DFT results

Task: estimate the DFT-r2SCAN result for Sc3Zr3FeBi2 (space group P-62m).
Answer: density of electronic states g(E) within roughly 0.4 eV on either side of the Fermi level 1.107 states/eV per atom

Task: estimate the DFT (LDA) result for a neutral Si vacancy in YCuSi (space group P4/nmm) (24-atom cell, from the pure elements) (remark: doubtful: it includes the strain energy of another functional's geometry).
Answer: formation enthalpy 3.07 eV